| formula | symmetry | system | theory | remark | result |
|---|---|---|---|---|---|
| tetragonal RuPtO₄ | I4₁md | neutral Pt vacancy defect (VPt), 24-atom cell | DFT-LDA | - | density of states within about 0.4 eV of the Fermi level 0.566 states/eV per atom |
| BaSr3SnS5 | Cm | - | HSE06 hybrid DFT | doubtful: it includes the strain energy of another functional's geometry | energy of mixing from Sr4SnS5 and Ba4SnS5 in the I4/m structure 9.004 meV/atom |